DFT results

When CuGaAsCl (space group I212121) is calculated with DFT (PBE), the computed E$_{g}$^dir is 0.332 eV.